First-principles data

LiUO3 [R3c, #161] by M05-2X => theoretical energy of the lowest unoccupied state relative to the highest occupied state 7.909 eV, largest local magnetic moment (spin contribution) 1.033 μ_B
MgPbSe2 [P-1], neutral Se vacancy (next to 3 Mg and 3 Pb), 32-atom cell by SCAN0 => theoretical energy of the lowest unoccupied state relative to the highest occupied state 1.067 eV
GeCu2O4 [Fddd], Mo substituting for Ge, 1 in 4 by BEEF-vdW => theoretical energy of the lowest unoccupied state relative to the highest occupied state 0.000 eV
lithium chloride [P63/mmc, #194], neutral H_i, 48-atom cell by HSE06+SOC => theoretical energy of the lowest unoccupied state relative to the highest occupied state 3.507 eV, total magnetic moment per cell 1 μ_B, largest local magnetic moment (spin contribution) 0.337 μ_B, magnitude of the largest atomic orbital magnetic moment 0.000 μ_B
Hf3Pt2Se10 [C2/m], I substituting for Se (site 5 of 5), 5% I by rVV10 => theoretical energy of the lowest unoccupied state relative to the highest occupied state 0.000 eV
Sc6GaN7 [I4/mmm, #139], C_N (site 1 of 4), 14.3% C by HSE06 hybrid DFT (remark: doubtful: the moment doesn't fit the electron count, so bands are partly filled on this k-mesh) => theoretical energy of the lowest unoccupied state relative to the highest occupied state 0.000 eV, total magnetic moment per cell 0.719 μ_B, largest local magnetic moment (spin contribution) 0.227 μ_B
alpha-As2Te3 [C2/m], Co substituting for Te (site 3 of 3), 1 in 18 by DFT-LDA => theoretical energy of the lowest unoccupied state relative to the highest occupied state 0.000 eV
RbAgPtF6 [P312, #149], O_F, 5.56% O by DD-r2SCANH => theoretical energy of the lowest unoccupied state relative to the highest occupied state 5.656 eV, total magnetic moment per cell 1 μ_B, largest local magnetic moment (spin contribution) 0.662 μ_B
In4Ga3Sb7 [Imm2, #44], neutral Va_Ga (site 3 of 3), 28-atom cell by HSE06 hybrid DFT => theoretical energy of the lowest unoccupied state relative to the highest occupied state 0.000 eV
In8PAs6Sb [Cm, #8], neutral Va_As (site 2 of 6), 32-atom cell by HSE06 hybrid DFT => theoretical energy of the lowest unoccupied state relative to the highest occupied state 0.000 eV
Ru2As3P [Pm, #6], Pb_P, 1 in 4 by TM => theoretical energy of the lowest unoccupied state relative to the highest occupied state 0.000 eV
In3PAs2 [P63mc, #186], neutral Va_P, 36-atom cell by DFT-LDA => theoretical energy of the lowest unoccupied state relative to the highest occupied state 0.000 eV
CdZn5O6 [Pm, #6], Mn_Zn (site 4 of 5), 1 in 10 by DFT-LDA => theoretical energy of the lowest unoccupied state relative to the highest occupied state 0.000 eV
W2STe3 [P-3m1, #164], Nb_W (next to 6 Te), 8.33% Nb by r2SCAN+rVV10 (remark: doubtful: the moment doesn't fit the electron count, so bands are partly filled on this k-mesh) => theoretical energy of the lowest unoccupied state relative to the highest occupied state 0.000 eV
Hf2S2SeTe [Pm] by HSE03 => theoretical energy of the lowest unoccupied state relative to the highest occupied state 0.125 eV
Na2BiInSe4 [P2/m, #10], neutral Bi_Na (site 1 of 2), 32-atom cell by DFT-LDA (remark: doubtful) => theoretical energy of the lowest unoccupied state relative to the highest occupied state 0.000 eV
CuTiO3 [P-1], neutral Ti vacancy, 30-atom cell by HSE06 hybrid DFT => theoretical energy of the lowest unoccupied state relative to the highest occupied state 1.396 eV, total magnetic moment per cell 0.000 μ_B, largest local magnetic moment (spin contribution) 0.755 μ_B
SrCuNiF6 [C2, #5] by LC-ωPBE => theoretical energy of the lowest unoccupied state relative to the highest occupied state 9.780 eV, largest local magnetic moment (spin contribution) 1.781 μ_B
InGaAl2P4 [I-4, #82], neutral Va_P, 32-atom cell by HSE06 hybrid DFT => theoretical energy of the lowest unoccupied state relative to the highest occupied state 0.000 eV
Cs2RbInI4 [P2/m, #10], S_I (next to 3 Cs, 1 In and 2 Rb), 1 in 16 by DSH => theoretical energy of the lowest unoccupied state relative to the highest occupied state 2.785 eV, total magnetic moment per cell 1 μ_B, largest local magnetic moment (spin contribution) 0.326 μ_B
Bi2Sb2S3Te3 [C2/m, #12] by r2SCAN+D3(BJ) => theoretical energy of the lowest unoccupied state relative to the highest occupied state 0.000 eV
RbCrS2O8 [P-3, #147], P_O (4-fold site), 1 in 24 by HSE06 hybrid DFT => theoretical energy of the lowest unoccupied state relative to the highest occupied state 1.240 eV, largest local magnetic moment (spin contribution) 2.857 μ_B
InGaAl2N4 [P-42c, #112], neutral Va_Al (site 1 of 2), 32-atom cell by HSE06 hybrid DFT => theoretical energy of the lowest unoccupied state relative to the highest occupied state 0.663 eV, total magnetic moment per cell 3 μ_B, largest local magnetic moment (spin contribution) 0.499 μ_B
Ge3Si5 [I-42m], neutral Si vacancy (next to 3 Ge and 1 Si), 64-atom cell by DFT (PBEsol) => theoretical energy of the lowest unoccupied state relative to the highest occupied state 0.000 eV
alpha-PbBiVO5, neutral Va_V, 32-atom cell by DFT (PBEsol) => theoretical energy of the lowest unoccupied state relative to the highest occupied state 0.328 eV
Ba2RuN2 [I4/mmm] by optPBE-vdW => theoretical energy of the lowest unoccupied state relative to the highest occupied state 0.000 eV
lanthanum scandate [P21/m, #11], neutral Va_La, 30-atom cell by HISS => theoretical energy of the lowest unoccupied state relative to the highest occupied state 2.902 eV, total magnetic moment per cell 3 μ_B, largest local magnetic moment (spin contribution) 0.851 μ_B
Hf4ZrS5Se5 [Cm, #8], Bi_Se (site 5 of 5), 1 in 10 by r2SCAN+D3(BJ)-ATM+SOC => theoretical energy of the lowest unoccupied state relative to the highest occupied state 0.000 eV
InAl2As2Sb [P3m1, #156], Se_As (site 3 of 4), 1 in 12 by HSE06 hybrid DFT => theoretical energy of the lowest unoccupied state relative to the highest occupied state 0.000 eV
CsNiC3N3S3 [P21/c] by BEEF-vdW => theoretical energy of the lowest unoccupied state relative to the highest occupied state 0.885 eV
La2CoNiO6 [R-3, #148] by HSE06 hybrid DFT => theoretical energy of the lowest unoccupied state relative to the highest occupied state 0.000 eV, largest local magnetic moment (spin contribution) 1.268 μ_B
In3P2As [Pmm2, #25], neutral In_As, 24-atom cell by DFT (PBEsol) => theoretical energy of the lowest unoccupied state relative to the highest occupied state 0.000 eV